Simulation summary

OH-terminated amorphous SiO2 (4.1 OH nm⁻²), Si atom (in C3H8ClOSi; bonded to O, C and Cl, and to O of the surface) of the adsorbed product of the step O-Si(nPr)Cl2* + H2O → O-Si(nPr)Cl(OH)* + HCl (earlier: Si(nPr)Cl3 binds at O-H and loses Cl as HCl), coverage 0.69 per nm²
functional: r²SCAN ΔSCF on r²SCAN+rVV10 geometries
remark: its lab check passed, but had no case like this; one small patch, and a learned potential made the glass; the surface is metastable, as it has a lower form; the product may have lower forms
core-level Si 2p3/2 binding energy (from the vacuum level of the adsorbate-free surface, calibrated to one measured line): 108.08 eV
core-level Si 2p3/2 binding-energy shift (relative to the substrate's own line): -0.78 eV
initial-state part of the Si 2p3/2 shift (relative to the substrate's own line): -0.70 eV
final-state (screening) part of the Si 2p3/2 shift (relative to the substrate's own line): -0.08 eV

a-Al2O3 with 7.2 F/nm², reaction F* + MoOCl4 → Cl* + MoOFCl3, 1.11 nm² cell
functional: optB88-vdW//r²SCAN+rVV10
remark: r2SCAN+rVV10 missed its lab check on barriers; a lower path may exist; one patch of a glass that a learned potential made; the slab has a lower form
transition-state energy (relative to the separated reactants): -0.29 eV

sinoite (Si2N2O), Si-site vacancy (V_Si), charge 0, atom: O with 1 Si at 1.56 Å, 2.5 Å from the defect
functional: PBEsol ΔSCF on r²SCAN geometries
remark: such values missed their lab check
core-level O 1s binding-energy shift (relative to the perfect crystal): -3.62 eV

polar orthorhombic (Pca21) Hf0.5Zr0.5O2 with Ca on 6.25% of the cation sites and compensating vacancies on 3.12% of the O sites, stress-free, one quasi-random Hf15Zr15Ca2O62 cell
functional: r²SCAN+rVV10
mean Born effective charge of Ca: 2.54 e
mean Born effective charge of Hf: 5.18 e
mean Born effective charge of Zr: 5.27 e
mean Born effective charge of O: -2.61 e

low-density non-crystalline InGaZnO4 (mass density 4.75 g/cm³), Zn atom (with a share of the trapped electrons; neighbours O at 1.92 and 1.93 Å; nearest metal In at 2.51 Å; 4.99 Å from the defect) at interstitial H (charge -1; as a hydroxyl; nearest metals Ga at 2.4 Å, In at 2.5 Å, Zn at 2.7 Å, In at 2.9 Å and In at 3.0 Å)
functional: LAK ΔSCF on r²SCAN geometries
remark: not checked against measurements; a learned potential made the glass; metals trap two of the electrons, and in HSE06 such forms are almost never as stable as charge +1; without the cell's charged background, about 0.2 eV higher per unit of positive charge
core-level Zn 2p binding-energy shift (relative to its element's mean in the defect-free film): 0.18 eV

gaseous C6F14, name: perfluorohexane
functional: binary-encounter-Bethe (BEB) theory on Hartree-Fock orbitals with an ωB97M-V threshold
remark: not checked against measurements; its ionization threshold is unsure
total electron-impact ionization cross section at 200 eV: 18.8 Å²
total electron-impact ionization cross section at 500 eV: 12.9 Å²
total electron-impact ionization cross section at 1000 eV: 8.37 Å²

gas-phase reaction BHBr2 → BHBr + Br
functional: optB88-vdW//PBE0-D3(BJ)
remark: not checked against measurements
reaction enthalpy at 298 K: 418.3 kJ/mol

gas-phase dissociation SnMe2(OMe)⁻ → SnMe(OMe)⁻ + CH3
functional: ωB97M-V//ωB97X-D3(BJ)
remark: not checked against measurements
dissociation energy at 0 K: 2.54 eV